CsMgZnBO3Br2 in R3, #146
functional: DFT (PBEsol)
CBM effective mass: 0.44 m_e

HgZn5Te6 in P3m1
functional: r²SCAN+rVV10
CBM effective mass: 0.09 m_e

Sn2Ge3SeTe4 in R3m, #160
functional: optB88-vdW
CBM effective mass: 0.37 m_e

Y2AlGaO4S2 in I4mm, #107
functional: DFT (r2SCAN)
CBM effective mass: 0.33 m_e

Hg3Zn3Se4Te2 in Cm, #8
functional: r²SCAN+D3(BJ)
CBM effective mass: 0.04 m_e

magnesite (MgCO3) in R-3c, -0.75% biaxial strain in the (0001) plane
functional: DFT (PBEsol)
CBM effective mass: 1.18 m_e

Tl2BaSn2Te4 in C2/m, #12
functional: DFT (r2SCAN)
remark: doubtful
CBM effective mass: 0.25 m_e

ThCdNAs in R-3m, #166
functional: DFT (PBEsol)
CBM effective mass: 0.30 m_e

NaScIn2Cl6 in R3, #146
functional: DFT (r2SCAN)
remark: doubtful
CBM effective mass: 3.19 m_e

Ca2LaBiO6 in C2/m, #12
functional: r²SCAN+D3(BJ)-ATM
CBM effective mass: 0.58 m_e

Ba4P2FBr in P2/m, #10
functional: r²SCAN+D4
remark: doubtful
CBM effective mass: 0.48 m_e

GaAlPSb in P3m1, #156
functional: DFT (r2SCAN)
CBM effective mass: 0.21 m_e

CsLaSe2O8 in P-3m1, #164
functional: BEEF-vdW
CBM effective mass: 0.93 m_e

Si3GeS4 in Cm, #8
functional: HSE06+D3(BJ)
CBM effective mass: 0.28 m_e

zirconium(IV) selenide in I-42d, #122
functional: DFT (PBEsol)
CBM effective mass: 1.01 m_e

Rb4CdP2 in R-3m, #166
functional: hybrid DFT (HSE06)
CBM effective mass: 0.27 m_e

Na2TaBiO6 in R3, #146
functional: v2-sregTM
CBM effective mass: 0.47 m_e

Hf4Ni4AlGaSb2 in I-4, #82
functional: HISS
CBM effective mass: 0.39 m_e

Cd3SnSe4 in I-42m, #121
functional: DFT (r2SCAN)
remark: doubtful
CBM effective mass: 0.80 m_e

Cd3HgS2Se2 in Pmm2, #25
functional: r²SCAN+D4
CBM effective mass: 0.09 m_e

Na2ScInI6 in R3, #146
functional: WC
CBM effective mass: 1.28 m_e

PbCu2SiSe2Te2 in C2, #5
functional: DFT (PBEsol)
CBM effective mass: 0.41 m_e

Bi4O4TeS in Cmmm, #65
functional: OFR2
CBM effective mass: 0.16 m_e

NbRuBi in F-43m, #216
functional: DFT (PBEsol)
CBM effective mass: 0.30 m_e